1. (101)-oriented α-cristobalite SiO2 with a single-silanol surface concentration of 4.9 × 10¹⁴ cm⁻², surface O atom (bonded to Si, and to Ru of the adsorbate; accepting an H bond from O; 0.5 Å below the adsorbate-free surface's top heavy atom) beside the adsorbed product of the step O-Ru(EtCp)* + O3 → O-Ru(EtCpO3)* (earlier: Ru(EtCp)(dmpd) binds at O-H and loses dmpd as Hdmpd; dmpd = 2,4-dimethylpentadienyl), adsorbate coverage of 0.61 per nm²: PBEsol ΔSCF on r2SCAN+rVV10 geometries (remark: its lab check passed, but had no case like this; the product may have lower forms) core-level O 1s binding energy (from the vacuum level of the adsorbate-free surface, calibrated to one measured line) 536.27 eV, core-level O 1s binding-energy shift (relative to the substrate's own line) -1.67 eV
2. bare α-Al2O3(0001), surface O atom (bonded to H and 3 Al; 0.1 Å below the adsorbate-free surface's top heavy atom) beside the adsorbed product of the step H2 → H* + H* (H2 dissociates at a bond to H), coverage 0.73 per nm²: PBEsol ΔSCF on r2SCAN+rVV10 geometries (remark: the product may have lower forms) core-level O 1s binding energy (from the vacuum level of the adsorbate-free surface, calibrated to one measured line) 537.83 eV, core-level O 1s binding-energy shift (relative to the substrate's own line) 2.37 eV
3. hydroxylated m-ZrO2(-111) at a bridging OH coverage of 4.5 nm⁻², surface O atom (bonded to Zr, and to B of the adsorbate; accepting an H bond from O; 0.3 Å above the adsorbate-free surface's top heavy atom) beside the adsorbed product of the step O-H* + BCl3 → O-BCl2* + HCl, adsorbate coverage of 0.75 per nm²: r2SCAN ΔSCF on r2SCAN+rVV10 geometries (remark: its lab check passed, but had no case like this; the product may have lower forms) core-level O 1s binding energy (from the vacuum level of the adsorbate-free surface, calibrated to one measured line) 534.86 eV, core-level O 1s binding-energy shift (relative to the substrate's own line) 0.20 eV, initial-state part of the O 1s shift (relative to the substrate's own line) -0.54 eV, final-state (screening) part of the O 1s shift (relative to the substrate's own line) 0.74 eV
4. hydroxylated m-HfO2(001) at a bridging OH coverage of 7.6 nm⁻², surface O atom (bonded to 2 Hf, and to C of the adsorbate; 0.1 Å below the adsorbate-free surface's top heavy atom) beside reacted hexafluorobutadiene (turned into C4HF6 (with H from the slab, on Hf and O)), adsorbate coverage of 0.95 per nm²: HSE06 ΔSCF on r2SCAN+rVV10 geometries (remark: its lab check passed, but had no case like this; other products may be lower) core-level O 1s binding energy (from the vacuum level of the adsorbate-free surface, calibrated to one measured line) 537.94 eV, core-level O 1s binding-energy shift (relative to the substrate's own line) 2.63 eV